Computed values

We ran r2SCAN with HSE06 band edges on a La-for-Y substitution in monoclinic Y2O3 (site multiplicity 4, Wyckoff letter i, coordinates 0.14, 0, 0.49) and found that its PL FWHM (300 K, electron capture, initial charge +1) is 0.67 eV.

We ran DD-RSH-CAM on a Pt-for-Ti substitution in rutile TiO2 (P42/mnm, tetragonal) and found that its PL FWHM (300 K, electron capture, initial charge +1) is 0.69 eV.

When an Al-for-Ti substitution in Sr6TiO8 (Fm-3m, cubic) is calculated with r2SCAN with HSE06 band edges (remark: further charges may be stable), the PL FWHM (300 K, electron capture, initial charge 0) is 0.67 eV.

When a S-for-O substitution in ZrP2O7 (Pnnm, orthorhombic) (8h site at (0.2, 0.93, 0.27)) is calculated with r2SCAN with HSE06 band edges (remark: further charges may be stable; The perfect crystal gains by a distortion that a defect or a carrier set off in another calculation, so it is probably unstable at 0 K, and these numbers are for the undistorted form), the PL FWHM (300 K, electron capture, initial charge +1) is 0.74 eV.